Simulation summary

crystal	case	method	Hirshfeld charge on Al [e]	Hirshfeld charge q of the H atom bonded only to the central Al [e]	Hirshfeld charge on the diisopropylamido ligand [e]
gaseous AlH(NiPr2)⁻	singlet, anion of: (diisopropylamido)hydridoaluminium	ωB97X-D3(BJ)	-0.24	-0.25	-0.52